With rSCAN, we obtain for a freestanding sheet of Ge$_{2}$P$_{2}$Te in P$\bar{3}$m1, #164 (3L) a mean density of states in a window of roughly ±0.2 eV centred on E$_{F}$ of 0.400 states/eV per atom.
With PBE, we obtain for the (11$\bar{2}$0) Si$_{3}$C$_{2}$Sn surface in P3m1, #156 (slab thickness = 3.5 Å) a mean density of states in a window of roughly ±0.2 eV centred on E$_{F}$ of 0.414 states/eV per atom.
With PBE, we obtain for the (001) TiN surface (slab thickness = 16.8 Å) a mean density of states in a window of roughly ±0.2 eV centred on E$_{F}$ of 0.413 states/eV per atom.
With r2SCAN+SOC, we obtain for rock-salt HfN a mean density of states in a window of roughly ±0.2 eV centred on E$_{F}$ of 0.286 states/eV per atom and a ⟨v$_{F}$⟩ of 11.22 10⁵ m/s.